When hydrogen interstitial in low-density a-InGaZnO4 with a density of 4.75 g cm⁻³ (168-atom cell, configuration 8) is calculated with DD-PBE0 + transition-state theory with r²SCAN prefactors (remark: a learned potential made the glass; the activation energy is too high, to judge by measurements), the diffusion activation energy of the defect (charge state +1, 100–400 °C) is 1.82 eV and the log D_0 (base 10, D_0 in cm²/s) from the Arrhenius relation D = D_0 exp(-E_a/kT), q = +1, 100 to 400 °C is -2.0.
When H_i defect in amorphous In-Ga-Zn oxide, cation ratio In:Ga:Zn = 1:3:2 (168-atom cell, configuration 6) is calculated with HSE06 + transition-state theory with r²SCAN prefactors (remark: a learned potential made the glass; the activation energy is too high, to judge by measurements), the diffusion activation energy of the defect (charge state +1, 100–400 °C) is 1.17 eV and the log D_0 (base 10, D_0 in cm²/s) from the Arrhenius relation D = D_0 exp(-E_a/kT), q = +1, 100 to 400 °C is -0.4.
When hydrogen interstitial (H_i) in amorphous In2O3 (180-atom cell, configuration 4) is calculated with r²SCAN + transition-state theory (remark: a learned potential made the glass; the activation energy is too high, to judge by measurements), the diffusion activation energy of the defect (charge state +1, 100–400 °C) is 1.28 eV and the log D_0 (base 10, D_0 in cm²/s) from the Arrhenius relation D = D_0 exp(-E_a/kT), q = +1, 100 to 400 °C is -1.1.
We ran r²SCAN + transition-state theory on missing oxygen atom in amorphous In-Ga-Zn oxide with In, Ga and Zn in the atomic ratio 2:1:3 (162-atom cell, configuration 1) (remark: a learned potential made the glass; not checked against measurements; corrected for the glass's own relaxation) and found that its diffusion activation energy of the defect (charge state +2, 100–400 °C) is 1.79 eV and its log D_0 (base 10, D_0 in cm²/s) from the Arrhenius relation D = D_0 exp(-E_a/kT), q = +2, 100 to 400 °C is -1.7.
When interstitial H in amorphous In-Ga-Zn oxide (In:Ga:Zn = 3:1:2) (168-atom sample no. 2) is calculated with r²SCAN + transition-state theory (remark: a learned potential made the glass; the activation energy is too high, to judge by measurements), the diffusion activation energy of the defect (charge state +1, 100–400 °C) is 1.62 eV and the log D_0 (base 10, D_0 in cm²/s) from the Arrhenius relation D = D_0 exp(-E_a/kT), q = +1, 100 to 400 °C is -1.3.
When interstitial H in amorphous Ga-Zn-O with an Ga/Zn atomic ratio of 2/1 (168-atom cell, configuration 1) is calculated with HSE06 + transition-state theory with r²SCAN prefactors (remark: a learned potential made the glass; the activation energy is too high, to judge by measurements), the diffusion activation energy of the defect (charge state +1, 100–400 °C) is 1.15 eV and the log D_0 (base 10, D_0 in cm²/s) from the Arrhenius relation D = D_0 exp(-E_a/kT), q = +1, 100 to 400 °C is -1.1.
We ran r²SCAN + transition-state theory on missing oxygen atom in amorphous In-Ga-Zn oxide with In, Ga and Zn in the atomic ratio 2:1:1 (average of all samples) (remark: a learned potential made the glass; not checked against measurements) and found that its diffusion activation energy of the defect (charge state +2, 100–400 °C) is 1.31 eV.
When an O vacancy in amorphous In-Ga-Zn oxide (In:Ga:Zn = 1:3:6) (mean over samples) is calculated with DD-PBE0 + transition-state theory with r²SCAN prefactors (remark: a learned potential made the glass; not checked against measurements), the diffusion activation energy of the defect (charge state +2, 100–400 °C) is 1.55 eV.